DFT results

At the rev-vdW-DF2 level, a parallel bilayer of CdI$_2$-type ZnBr$_2$ in AbC BcA stacking (site letters run upward through the stack, cations lowercase and anions uppercase) (remark: not checked against measurements) shows an interlayer shear frequency ω$_S$ in the rigid-layer model of 12.9 1/cm and a rigid-layer breathing mode frequency of 28.3 1/cm.

According to optB86b-vdW, a bilayer of ZrSSe (S-Zr-Se from the bottom) on ZrSSe (Se-Zr-S from the bottom) in AcB CbA stacking (sites lettered from the bottom, anions in capitals) (remark: not checked against measurements) has an interlayer shear frequency ω$_S$ in the rigid-layer model of 10.4 1/cm and a rigid-layer breathing mode frequency of 33.4 1/cm.